α-cristobalite SiO2(101) with 4.9 single silanols per nm², band of the rock of CH3 bonded to N (mixed with the antisymmetric deformation of CH3 bonded to N; the highest in wavenumber of 3 such; 3 modes per cell) at the reacting site after the step O-H* + HfCp(NMe2)3 → O-Hf(NMe2)3* + CpH, 1.6 nm² cell
functional: PBEsol
remark: not checked against measurements; the product may have lower forms
IR band intensity per simulation cell (electric field along the surface normal): 20 km/mol